Simulation summary

Crystal	Case	Theory	Remark	ΔE_tot w.r.t. the rutile-type phase [meV per formula unit]
TiO2 (anatase, 16 f.u.) with 2 of the Ti sites occupied by Gd and 1 of the O sites vacant	lowest-energy config. found, stress σ = 0	DFT (LDA)	the same calculation in r2SCAN+rVV10 missed its lab check; the rutile cell is partly reconstructed; the rutile cell can't hold a distortion that may lower it; the anatase cell is probably only metastable; these methods wrongly put other TiO2 phases below rutile	-19.9